Computed values

Pt2Si3 [P63/mmc], dilute Ca solute by r2SCAN → solution enthalpy ΔH_sol of calcium -1.07 eV, Ca dissolution enthalpy under solute-saturated conditions 1.27 eV, ΔV per Ca atom 11.2 Å^3
Hf4ZrC5 [I4/m], dilute Ca solute by r2SCAN → solution enthalpy ΔH_sol of calcium 2.31 eV, Ca dissolution enthalpy under solute-saturated conditions 2.78 eV, ΔV per Ca atom 5.4 Å^3
Ti2TaC3 [Pnma], dilute Ca solute by r2SCAN → solution enthalpy ΔH_sol of calcium 1.96 eV, Ca dissolution enthalpy under solute-saturated conditions 2.43 eV, ΔV per Ca atom 7.5 Å^3